DFT results

Task: estimate the rev-vdW-DF2 result for C$_{2}$H$_{5}$/Mo(110) with 2.3 acac nm⁻² preadsorbed (1.75 nm² cell, acac: acetylacetonate) (remark: the layer has a lower arrangement that the search missed).
Answer: closest C(ads)–Mo(surf) contact 2.26 angstrom, closest H(ads)–Mo(surf) contact 2.07 angstrom, d$_{max}$(C-H) within the adsorbate 1.16 angstrom and C–C bond distance in the adsorbate 1.52 angstrom